formula	system	method	remark	Zn 2p binding energy relative to the average for zinc in the defect-free film [eV]
amorphous InGaZnO4 of low density (5.24 g/cm³)	Zn atom (neighbours O at 1.91, 1.96 and 2.07 Å; H at 1.59 Å; nearest metal Zn at 2.85 Å; 1.59 Å from the defect) at an O vacancy holding one H (charge -1; as H on metal; the missing O was bonded to 1 Ga and 2 Zn; nearest metals Zn at 1.6 Å, Ga at 1.7 Å, Zn at 2.1 Å, Zn at 2.8 Å and Zn at 3.7 Å)	LAK ΔSCF on r2SCAN geometries	not checked against measurements; a learned potential made the glass; it may ionize in a larger cell; metals trap two of the electrons, and in HSE06 such forms are almost never as stable as charge +1; without the cell's charged background, about 0.2 eV higher per unit of positive charge	-0.28